Computed values

HISS predicts that an N vacancy near the Si3N4/polar-Al0.25Ga0.75N interfaces (1.4 Å into the amorphous Si3N4 from interface 2, the N face, (000-1), of Al0.25Ga0.75N against Si3N4, at a site bonded to 3 Si) (remark: one site in one model; not converged with the cell's size; the same calculation in HSE06 missed its lab check) has an ε(+1/-1) − E_VBM, Al0.25Ga0.75N of 3.36 eV.
r²SCAN+rVV10 predicts that tetragonal P42/nmc ZrO2 with Y and Ta substituting 6.25% and 6.25% of the cations, respectively (clamped to the polar phase's (001) plane at 0% biaxial strain, in its own lowest orientation, one quasi-random Zr28Y2Ta2O64 cell) has an effective coordination number of yttrium of 7.6, an average length of bonds to Y of 2.307 Å, an effective coordination number of zirconium of 6.4, an average length of bonds to Zr of 2.145 Å, an effective coordination number of tantalum of 5.0 and an average length of bonds to Ta of 1.960 Å.
LC-ωPBE-D3(BJ)/SMD//B3LYP-D4 predicts that the aqueous cleavage of the B-O bond of B(OH)2-OSi(OH)3 (a cluster model of borosilicate glass) by H2O2 (keeping its O-O bond) (3 further explicit waters, etchant at 1 mol/L, associative path) (remark: this method missed its lab check; the change with temperature is unreliable) has a log10(k_Eyring/s⁻¹) per bond at 80 °C with 1 mol/L etchant of 1.9.
HSE06 gives the C-O pair (C_N–O_i) in β-Si3N4 (charge +2, spin 1/2, on the N site with 3 Si at a mean 1.73 Å, about C1 symmetry, nucleus: Si with 4 N at 1.70 to 1.92 Å, 2.75 Å from the atom with the most spin) (remark: the isotropic part lacks core polarization) an eigenvalue of A(²⁹Si) closest to zero of -55.4 MHz, a ²⁹Si principal hyperfine coupling constant (intermediate in magnitude) of -55.9 MHz and a ²⁹Si HF tensor principal value A_ii (largest in magnitude) of -66.3 MHz.
HSE06 on r²SCAN geometries gives a Ga atom (bonded to 4 O; 2.78 Å from the defect) at an O vacancy holding two H (charge +2; as one H on metal and a hydroxyl; the missing O was bonded to 3 Ga; nearest metals Ga at 1.8 Å, Ga at 1.9 Å, Ga at 2.2 Å, Ga at 2.8 Å and Ga at 2.9 Å) in amorphous Ga2O3 (remark: such values missed their lab check; a learned potential made the glass) a ⁷¹Ga quadrupole coupling C_Q (eQV_zz/h) of 19.0 MHz.
CCSD(T)//ωB97X-D3(BJ) gives the gas-phase ion-pair process e⁻ + Sn(NH2)2 → Sn(NH2)⁺ + NH2⁻ + e⁻ (remark: not checked against measurements) a thermochemical reaction threshold ΔE(0 K) of 9.12 eV.
r²SCAN gives a Zn atom (neighbours O at 1.88, 1.88 and 1.97 Å; nearest metal Zn at 2.84 Å; 2.76 Å from the defect) at an O vacancy (charge +2; the missing O was bonded to 1 In and 3 Zn; nearest metals In at 2.1 Å, Zn at 2.3 Å, Zn at 2.5 Å, Zn at 2.8 Å and Ga at 3.4 Å) in amorphous InGaZnO_x (In/Ga/Zn molar ratio 1/1/2) (remark: such values missed their lab check; a learned potential made the glass) a C_Q (e²qQ/h) of ⁶⁷Zn of 54.3 MHz and an EFG asymmetry parameter η of 0.17.
r²SCAN+rVV10//rev-vdW-DF2 gives the reaction Ta((CH3)3CN)(N(CH3)2)3(g) + 3 AlH3(N(CH3)3)(g) → Al3Ta(s) + (CH3)3CNH2(g) + 3 N(CH3)3(g) + 3 CH3NCH2(g) + 5 H2(g) (remark: this method missed its lab check, putting depositions too far uphill) a ΔE_elec of reaction of 3.16 eV, a ΔG_rxn (200 °C, each gas at 1 bar) of -2.35 eV, a ΔG_rxn (300 °C, each gas at 1 bar) of -3.39 eV and a ΔG_rxn (400 °C, each gas at 1 bar) of -4.43 eV.